Crystal, Space group, Case, Functional, Remark, Result
rhombohedral indium gallium zinc oxide, R3m, "silicon dopant on a gallium site, ordered approximant, net defect charge +1 e, 1×10²⁶ defects/m³, e-ph scattering omitted", HSE06 (partly with r²SCAN force constants) + T-matrix and Boltzmann transport, "the same calculation in r2SCAN missed its lab check on dopants that give free carriers; the defect's scattering is probably a little low; the real, disordered material conducts heat much less well", mean phonon-defect scattering rate (1.5 THz) 0.38 ns⁻¹
HfC, Fm-3m, "Sb migration by the vacancy mechanism, on C's site, paired with a vacancy of C, rich limits set by the pure elements or spontaneous vacancies, ignoring other compounds", r2SCAN, this method missed its lab check; diffusion in real samples may be far faster, activation energy of diffusion with equilibrium vacancies (Hf-rich) 3.83 eV; activation energy of diffusion with equilibrium vacancies (C-rich) 5.27 eV